## pristine rhodium (111) substrate, Cr atom (in C4CrO4; bonded to 4 C, and to 3 Rh of the surface) of reacted Cr(CO)6 (split into C4CrO4 (on Rh) and 2 × CO (on Rh)), coverage 1.01 per nm²
r2SCAN on r2SCAN+rVV10 geometries results
remark: other products may be lower
Bader charge on Cr in the ground state: 1.20 e
Bader charge on Cr in the core-hole state, including the charge of the hole: 0.89 e
ΔN_Bader of the adsorbate (core-hole state minus ground state, overestimates charge transfer): 1.09